formula	method	remark	ΔE of reaction with adsorbates at infinite separation [eV]
Ru(CH2CHCH2)2* + O* -> Ru(CH2CHCH2)(CH2CHCH)* + OH* on Ru (0001)	r²SCAN+rVV10//rev-vdW-DF2	this method puts whole depositions too far uphill	0.22
reaction Mo((CH3)3CN)2Cl2* + Zn* → Mo((CH3)3CN)2Cl* + ZnCl* on Mo(110)	optB88-vdW//rev-vdW-DF2	this method puts whole depositions too far uphill	0.50